DFT results

Crystal  Space group  System  Theory  Lowest zone-center optical phonon frequency (negative if imaginary) [cm-1]
LiCuClBr  R3m  -  GGA-PBE  51.21
Al$_2$NP  Pmc2$_1$  -  GGA-PBE  137.1
Sn$_2$ZrTiO$_6$  R3m  -  SevenNet-l3i5 (machine-learned potential)  54.73
2H delafossite copper aluminum oxide  -  uniaxially strained by -4.5% along [0001], zero transverse strain  rigid-ion Morse (force field)  -165.4
alpha-cristobalite-like CO2  P41212  -  r²SCAN  165.0
PdAu$_7$  Cmmm  -  EAM (force field)  49.77
CaZnO$_2$  P$\bar{4}$m2  -  SevenNet-l3i5 (machine-learned potential)  92.15
trigonal tellurium  P3$_1$21  +0.75% [1$\bar{1}$00]/[11$\bar{2}$0] shear strain  PET-MAD-S 1.6+D3(BJ) (machine-learned potential)  85.82